Simulation summary

Calculations on a (11-20) film of NaTiS2 (about 10 Å thick) with HSE06 yield a work function Φ of 3.6 eV.

With SevenNet-l3i5 (machine-learned potential), we obtain for N substituting for O in RbYbO2 (space group R-3m) (1 in 14) an energy of substitution of 4.5 eV.